DFT results

crystal, symmetry, case, functional, surface energy γ [J m-2]
BiIn2Te4, I4/m, (211) surface, r2SCAN+rVV10, 0.4
tetragonal CaWO₄(100) surface, I4₁/amd, -, DFT (r2SCAN), 0.4